First-principles data

compound, symmetry, system, method, remark, result
CoHfRuSc, P4mm, "(110) facet, 4.5-Å-thick slab", hybrid DFT (HSE06), -, density of states within about 0.2 eV of the Fermi level 0.292 states/eV per atom; spin polarisation near the Fermi level -13.29 %; largest spin moment on one atom 1.727 μB
In3Ga2P4As, I-4m2, "Zn substituting for In (next to 2 As and 2 P), 1 in 9", DFT-PBEsol, doubtful: it relaxed to a cell whose proportions differ from the given one's by over 8%, substitution energy 0.4 eV
YRuPdSi2, I-4m2, -, hybrid DFT (HSE06), -, density of states within about 0.4 eV of the Fermi level 0.302 states/eV per atom
L12 Fe3Ge, -, "(311) facet, 4.3-Å-thick slab", hybrid DFT (HSE06), -, calculated band gap 0.0 eV
CsHgRbTe, F-43m, "As_Te center, 1 of 8 replaced", PET-OMat-S (machine-learned potential), -, substitution energy 2.5 eV
BeP2Sr2, Cmc21, "(100) facet, 7.9-Å-thick slab", PET-OMAD-S (machine-learned potential), -, surface energy 1.0 J/m²
Bi3Cu4SbSr4, Imm2, -, PET-OMat-S (machine-learned potential), -, transverse speed of sound in a polycrystal 2.031 km/s; elastic Debye temperature 221.1 K
CoMnO4, Imma, "(110) facet, 6.0-Å-thick slab", r²SCAN+rVV10, -, electron affinity 6.4 eV
Fe3Ni2Pd3, Cmmm, -, PET-OMat-S (machine-learned potential), -, bulk modulus 138 GPa
ClO4Sb3, P2/c, "V_Cl^{0} center, 32-atom supercell, elemental reference states", SevenNet-l3i5 (machine-learned potential), -, formation energy 2.0 eV
Pb4SSeTe2, Cmmm, -, SevenNet-0 (machine-learned potential), -, volume 32 Å³ per atom
CoTa2, I4/mcm, "Ge_Co center, 1 of 8 replaced", v2-sregTM, -, density of states within about 0.4 eV of the Fermi level 0.924 states/eV per atom